First-principles data

Calculations on Pb3 Se1 Te2(010) surface (space group Pmmn) (9.5 Å film) with SG4 (remark: doubtful: it includes the strain energy of another functional's geometry) yield a surface energy σ of 0.23 J/m2.
With HISS, we obtain for As2 Co1 La1 Ni1(100) surface (space group I-4m2) (8.1 Å film) (remark: doubtful: it includes the strain energy of another functional's geometry) a surface energy σ of 0.99 J/m2.